At the HSE06 + spin-orbit coupling level, monoclinic ScCuCaTe3 in P2_1/m, No. 11 shows a ratio of electrical conductivity to relaxation time along the highest-conductivity axis at 300 K without doping of 4.1e-06 ×10¹⁸ per Ω m s, a σ/τ (no doping, second principal direction, T = 300 K) of 2.4e-06 ×10¹⁸ per Ω m s and an undoped conductivity-to-relaxation-time ratio in the third most conductive principal direction at 300 K of 8e-07 ×10¹⁸ per Ω m s.

According to HSE06 + spin-orbit coupling, triclinic NaP15 in P-1, No. 2 has a ratio of electrical conductivity to relaxation time along the highest-conductivity axis at 900 K without doping of 6.2e-05 ×10¹⁸ per Ω m s, a σ/τ (no doping, second principal direction, T = 900 K) of 2.8e-05 ×10¹⁸ per Ω m s and an undoped conductivity-to-relaxation-time ratio in the third most conductive principal direction at 900 K of 1.8e-05 ×10¹⁸ per Ω m s.

According to HSE06 + spin-orbit coupling, orthorhombic CuYCaSeS2 in Cmcm, No. 63 has an intrinsic σ/τ at 900 K of 2e-05 ×10¹⁸ per Ω m s.

At the r²SCAN + spin-orbit coupling level, rhombohedral Ga4CdAs4Se in R3m, No. 160 (remark: The undoped crystal's own electrons and holes change the coefficient by 10 μV/K or more up to 10¹⁸ per cm³ at 900 K, and the second set's often at heavier doping and lower temperature too. Those values hang on the gap, and on giving electrons and holes the same relaxation time. r2SCAN usually makes a gap too narrow. HSE06 gives these bands a gap of 1.04 eV) shows an intrinsic σ/τ at 300 K of 3.2e-06 ×10¹⁸ per Ω m s.

At the r²SCAN + spin-orbit coupling level, hexagonal molybdenum disulfide in P6_3/mmc, No. 194 shows a ratio of a-axis electrical conductivity to relaxation time at 600 K without doping of 3.3e-05 ×10¹⁸ per Ω m s and a relaxation-time-normalized electrical conductivity of the undoped crystal parallel to the c axis at 600 K of 2e-05 ×10¹⁸ per Ω m s.

According to HSE06 + spin-orbit coupling, CuNb13O33 in C2/m has a ratio of electrical conductivity to relaxation time along the highest-conductivity axis at 900 K without doping of 7.7e-05 ×10¹⁸ per Ω m s and a σ/τ (no doping, second principal direction, T = 900 K) of 1.6e-05 ×10¹⁸ per Ω m s.

According to HSE06 + spin-orbit coupling, tetragonal Ag4TeO5 in I4/m, No. 87 has an intrinsic σ/τ at 600 K of 0.0027 ×10¹⁸ per Ω m s and an intrinsic σ/τ at 900 K of 0.080 ×10¹⁸ per Ω m s.

According to HSE06 + spin-orbit coupling, trigonal SiAs4Te7 in P-3m1, No. 164 has a ratio of a-axis electrical conductivity to relaxation time at 300 K without doping of 0.16 ×10¹⁸ per Ω m s, a ratio of a-axis electrical conductivity to relaxation time at 600 K without doping of 2.6 ×10¹⁸ per Ω m s, a ratio of a-axis electrical conductivity to relaxation time at 900 K without doping of 8.0 ×10¹⁸ per Ω m s, a relaxation-time-normalized electrical conductivity of the undoped crystal parallel to the c axis at 300 K of 0.058 ×10¹⁸ per Ω m s, a relaxation-time-normalized electrical conductivity of the undoped crystal parallel to the c axis at 600 K of 1.1 ×10¹⁸ per Ω m s and a relaxation-time-normalized electrical conductivity of the undoped crystal parallel to the c axis at 900 K of 3.4 ×10¹⁸ per Ω m s.

According to r²SCAN + spin-orbit coupling, Be4Te3Se in P-4m2 has an intrinsic σ/τ at 900 K of 1.4e-05 ×10¹⁸ per Ω m s.

At the HSE06 + spin-orbit coupling level, NaCd4P3 in R-3m shows an intrinsic σ/τ at 300 K of 3.3e-06 ×10¹⁸ per Ω m s.

According to r²SCAN + spin-orbit coupling, monoclinic Ba3P14 in P2_1/c, No. 14 has an intrinsic σ/τ at 900 K of 4e-05 ×10¹⁸ per Ω m s.

At the HSE06 + spin-orbit coupling level, trigonal Mo2SeS3 in P3m1, No. 156 shows a relaxation-time-normalized electrical conductivity of the undoped crystal parallel to the c axis at 600 K of 2.2e-05 ×10¹⁸ per Ω m s and a relaxation-time-normalized electrical conductivity of the undoped crystal parallel to the c axis at 900 K of 0.0015 ×10¹⁸ per Ω m s.

According to r²SCAN + spin-orbit coupling, hexagonal indium monosulfide in P6_3/mmc, No. 194 has a ratio of a-axis electrical conductivity to relaxation time at 600 K without doping of 1.1e-05 ×10¹⁸ per Ω m s and a relaxation-time-normalized electrical conductivity of the undoped crystal parallel to the c axis at 600 K of 2.4e-05 ×10¹⁸ per Ω m s.

According to r²SCAN + spin-orbit coupling, monoclinic SnBS3 in P2_1/c, No. 14 has an intrinsic σ/τ at 900 K of 9.3e-05 ×10¹⁸ per Ω m s.

According to r²SCAN + spin-orbit coupling, monoclinic Sr3P14 in P2_1/c, No. 14 has a ratio of electrical conductivity to relaxation time along the highest-conductivity axis at 900 K without doping of 6.9e-05 ×10¹⁸ per Ω m s, a σ/τ (no doping, second principal direction, T = 900 K) of 3.3e-05 ×10¹⁸ per Ω m s and an undoped conductivity-to-relaxation-time ratio in the third most conductive principal direction at 900 K of 2.3e-05 ×10¹⁸ per Ω m s.

At the HSE06 + spin-orbit coupling level, tetragonal Sr3BN3 in P4/mmm, No. 123 shows an intrinsic σ/τ at 600 K of 1.9e-05 ×10¹⁸ per Ω m s.

At the r²SCAN + spin-orbit coupling level, Ga5As3S3 in Pmm2 shows a ratio of a-axis electrical conductivity to relaxation time at 600 K without doping of 2.7e-05 ×10¹⁸ per Ω m s, a relaxation-time-normalized electrical conductivity of the undoped crystal parallel to the b axis at 600 K of 7.3e-06 ×10¹⁸ per Ω m s and a relaxation-time-normalized electrical conductivity of the undoped crystal parallel to the c axis at 600 K of 1.1e-05 ×10¹⁸ per Ω m s.

At the HSE06 + spin-orbit coupling level, tetragonal zinc germanium arsenide in P-4m2, No. 115 shows an intrinsic σ/τ at 300 K of 0.14 ×10¹⁸ per Ω m s, an intrinsic σ/τ at 600 K of 1.2 ×10¹⁸ per Ω m s and an intrinsic σ/τ at 900 K of 3.2 ×10¹⁸ per Ω m s.

According to HSE06 + spin-orbit coupling, nevskite (bismuth monoselenide) has a relaxation-time-normalized electrical conductivity of the undoped crystal parallel to the c axis at 300 K of 1.2 ×10¹⁸ per Ω m s, a relaxation-time-normalized electrical conductivity of the undoped crystal parallel to the c axis at 600 K of 1.5 ×10¹⁸ per Ω m s and a relaxation-time-normalized electrical conductivity of the undoped crystal parallel to the c axis at 900 K of 2.9 ×10¹⁸ per Ω m s.

At the r²SCAN + spin-orbit coupling level, trigonal Mo3WSe4S4 in P3m1, No. 156 (remark: The undoped crystal's own electrons and holes change the coefficient by 10 μV/K or more up to 10¹⁸ per cm³ at 600 K and up to 10¹⁹ at 900 K, and the second set's often at heavier doping and lower temperature too. Those values hang on the gap, and on giving electrons and holes the same relaxation time. r2SCAN usually makes a gap too narrow. HSE06 gives these bands a gap of 0.90 eV) shows a relaxation-time-normalized electrical conductivity of the undoped crystal parallel to the c axis at 300 K of 1.8e-06 ×10¹⁸ per Ω m s, a relaxation-time-normalized electrical conductivity of the undoped crystal parallel to the c axis at 600 K of 0.0013 ×10¹⁸ per Ω m s and a relaxation-time-normalized electrical conductivity of the undoped crystal parallel to the c axis at 900 K of 0.016 ×10¹⁸ per Ω m s.

At the HSE06 + spin-orbit coupling level, tetragonal Pt4Ti3Sb4 in I-42m, No. 121 shows an intrinsic σ/τ at 600 K of 1.7e-05 ×10¹⁸ per Ω m s.

At the HSE06 + spin-orbit coupling level, monoclinic AsSeI in P2_1/c, No. 14 shows a ratio of electrical conductivity to relaxation time along the highest-conductivity axis at 900 K without doping of 6.9e-05 ×10¹⁸ per Ω m s, a σ/τ (no doping, second principal direction, T = 900 K) of 4.4e-05 ×10¹⁸ per Ω m s and an undoped conductivity-to-relaxation-time ratio in the third most conductive principal direction at 900 K of 1.8e-05 ×10¹⁸ per Ω m s.

At the r²SCAN + spin-orbit coupling level, orthorhombic bismuth indate in Pcca, No. 54 shows an intrinsic σ/τ at 900 K of 0.00022 ×10¹⁸ per Ω m s.

According to r²SCAN + spin-orbit coupling, rhombohedral Ru3Nb2Si2 in R3m, No. 160 (remark: The undoped crystal's own electrons and holes change the coefficient by 10 μV/K or more up to 10¹⁸ per cm³ at 300 K, up to 10²⁰ at 600 K and up to 10²⁰ at 900 K, and the second set's often at heavier doping and lower temperature too. Those values, of which some even have their sign reversed, hang on the gap, and on giving electrons and holes the same relaxation time. HSE06 gives these bands a gap of 0.65 eV) has a ratio of a-axis electrical conductivity to relaxation time at 600 K without doping of 1.0 ×10¹⁸ per Ω m s.